Crystal, Space group, Theory, Remark, Result, experiment
LiAgH2, No. 31, PET-MAD-S 1.6+D3(BJ) (machine-learned potential), -, shear modulus (VRH average) 14.00 GPa; E_Hill 37.90 GPa; Voigt-Reuss-Hill Poisson ratio ν_VRH 0.353; polycrystalline P-wave velocity 3.630 km/s; transverse elastic wave velocity in the polycrystal 1.730 km/s; θ_D from elastic constants 265.7 K, -
CoNiC2O6, R-3, PET-OMat-S (machine-learned potential), -, shear modulus (VRH average) 67.30 GPa; E_Hill 170.5 GPa; elastic constant C11 270.6 GPa; elastic constant C12 87.01 GPa; elastic constant C13 66.21 GPa; elastic constant C33 159.9 GPa, -
CdAl2Se4, Fd-3m, PET-OMat-S (machine-learned potential), -, shear modulus (VRH average) 25.70 GPa; E_Hill 68.02 GPa; elastic constant C11 80.28 GPa; elastic constant C12 56.06 GPa; elastic constant C44 42.31 GPa; Voigt-Reuss-Hill Poisson ratio ν_VRH 0.323, -
Ti2N, No. 164, SevenNet-0 (machine-learned potential), doubtful: the cell is unstable against strain in DFT, shear modulus (VRH average) 66.45 GPa; E_Hill 169.7 GPa; elastic constant C11 249.6 GPa; elastic constant C12 70.22 GPa; elastic constant C13 60.86 GPa; elastic constant C33 257.5 GPa, -
austenite (Fe), -, DFT (PBEsol), not the ground state; doubtful, shear modulus (VRH average) 189.1 GPa; E_Hill 468.5 GPa; elastic constant C11 453.1 GPa; elastic constant C12 222.1 GPa; elastic constant C44 263.1 GPa; Voigt-Reuss-Hill Poisson ratio ν_VRH 0.239, "Young's modulus = 120 GPa (austenite (fcc), 1185 K, dynamic technique), C11 = 154 GPa (γ (fcc), single crystal, 1428 K, adiabatic, approximate), C12 = 122 GPa (γ (fcc), single crystal, 1428 K, adiabatic, approximate), C44 = 77 GPa (γ (fcc), single crystal, 1428 K, adiabatic, approximate); Fe (Im-3m): shear modulus = 80.26 GPa (298 K); Fe (α, Im-3m): Poisson's ratio = 0.29 (298 K)"
ordered AlP0.25As0.75, No. 160, PET-OMat-S+D3(BJ) (machine-learned potential), -, shear modulus (VRH average) 40.95 GPa; E_Hill 104.2 GPa; elastic constant C11 138.9 GPa; elastic constant C12 48.58 GPa; elastic constant C13 40.20 GPa; elastic constant C33 149.8 GPa, -
Mn4Hg3Pd, No. 229, MACE-MPA-0 (machine-learned potential), -, shear modulus (VRH average) 26.38 GPa; E_Hill 72.55 GPa; max. Γ phonon freq. (computed cell) 196.5 1/cm; Voigt-Reuss-Hill Poisson ratio ν_VRH 0.375, -
R8 Si, No. 148, PET-OMAD-S (machine-learned potential), -, shear modulus (VRH average) 40.96 GPa; E_Hill 105.4 GPa; elastic constant C11 157.2 GPa; elastic constant C12 56.09 GPa; elastic constant C13 37.38 GPa; elastic constant C33 166.0 GPa, "Si (Fd-3m): shear modulus = 68.9 GPa, Young's modulus = 165 GPa"
PbCdS2, R-3m, DFT (PBE), -, shear modulus (VRH average) 23.71 GPa; E_Hill 63.07 GPa; elastic constant C11 91.69 GPa; elastic constant C12 48.31 GPa; elastic constant C13 45.81 GPa, -
RuCoPtNi, No. 25, PET-OMat-S (machine-learned potential), -, shear modulus (VRH average) 108.8 GPa; E_Hill 277.3 GPa; Voigt-Reuss-Hill Poisson ratio ν_VRH 0.274; polycrystalline P-wave velocity 5.094 km/s; transverse elastic wave velocity in the polycrystal 2.842 km/s; θ_D from elastic constants 403.3 K, -
Mo3FeN4, No. 10, MACE-MPA-0 (machine-learned potential), -, shear modulus (VRH average) 154.7 GPa; E_Hill 404.2 GPa, -
PbTi2SnO6, No. 123, MACE-MPA-0 (machine-learned potential), -, shear modulus (VRH average) 86.24 GPa; E_Hill 223.3 GPa; elastic constant C11 292.2 GPa; elastic constant C12 125.5 GPa; elastic constant C13 126.0 GPa; elastic constant C33 293.1 GPa, -
La4BiSb, Cmcm, SevenNet-l3i5 (machine-learned potential), -, shear modulus (VRH average) 15.12 GPa; E_Hill 41.27 GPa; max. Γ phonon freq. (computed cell) 110.8 1/cm; relative energy E_rel (reference: I4mm ordering) 3.874 meV atom⁻¹, -
CaCl2, No. 225, DFT (PBEsol), -, shear modulus (VRH average) 15.00 GPa; E_Hill 40.36 GPa; elastic constant C11 95.11 GPa; elastic constant C12 17.69 GPa; elastic constant C44 6.95 GPa, -
Sc2AlN3, I-4m2, MACE-MPA-0 (machine-learned potential), doubtful: it relaxed to a cell whose proportions differ from the given one's by over 8%, shear modulus (VRH average) 55.30 GPa; E_Hill 148.4 GPa; elastic constant C11 288.7 GPa; elastic constant C12 121.6 GPa; elastic constant C13 141.1 GPa; elastic constant C33 143.1 GPa, -
Ru6GeSi2, No. 189, MACE-MPA-0 (machine-learned potential), -, shear modulus (VRH average) 86.95 GPa; E_Hill 234.0 GPa; elastic constant C11 334.4 GPa; elastic constant C12 212.5 GPa; elastic constant C13 198.8 GPa; elastic constant C33 389.9 GPa, -